First-principles data

Crystal & Symmetry & System & Theory & Remark & in-plane normal stress σ_[100] at σ_max (+ for tension) [GPa] & in-plane normal stress perpendicular to [100] at maximum stress (tension positive) [GPa] & Shortest interatomic distance d(Ta–Al) at the highest stress for pairs that were neighbours before straining [Å] & Maximum Ta–Al bond length at peak stress (bonds as defined in the unstrained crystal) [Å] & Shortest interatomic distance d(Al–Al) at the highest stress for pairs that were neighbours before straining [Å] & Length of the longest original Al–Al bond at the stress maximum [Å] \\
\hline
TaAl3 & I4/mmm & D022 structure, in uniaxial strain normal to (001), lateral lattice held & DFT (r2SCAN) & past the first instability in r2SCAN & 5.19 & 5.19 & 2.71 & 3.26 & 2.71 & 3.26 \\